compound; symmetry; system; theory; result
CaYSbTe; P4/mmm; -; r2SCAN+rVV10; bulk modulus K 54 GPa
pyrite-type rhodium ditelluride; -; -; r2SCAN+rVV10; bulk modulus K 109 GPa
Au7In8Se16I; Pmm2; -; HSEsol; formation enthalpy -0.41 eV atom⁻¹
LiMn2FeO6; C2/m; -; r2SCAN+U; atomic volume 10.7 A^3/atom
KSr3SbO6; C2/c; -; r²SCAN; atomic volume 15.8 A^3/atom
red copper oxide; P21/m; (100)-oriented surface; r2SCAN+U+rVV10; specific surface energy 0.82 J/m²
MgAgAl; Cmcm; -; r²SCAN; atomic volume 18.0 A^3/atom
Ir3PdSi2; P-4m2; (210)-oriented surface; r²SCAN; specific surface energy 2.16 J/m²